cubic perovskite SrVO3(110) surface, a half layer of O termination above SrVO
functional: DFT-r2SCAN
Δz of surface O (positive away from the slab center): -0.21 Å

Ba2NdMoO6 in P-1, (010) surface, ending in half a plane of Nd over BaO2
functional: r²SCAN+U
remark: The ionisation energy lies outside the usual range, so it may be wrong
Δz of surface Nd (positive away from the slab center): -0.23 Å

CsNdTe2(0001) surface in R-3m, a half layer of Cs termination above Te
functional: r²SCAN+rVV10
Δz of surface Cs (positive away from the slab center): -0.37 Å

Ba2Cd(HPO4)2(H2PO4)2(011) surface in P2_1/c, H (out of BaHO2) termination above BaO2 (out of BaHO2) and HO
functional: DFT-r2SCAN
Δz of surface H (positive away from the slab center): -0.02 Å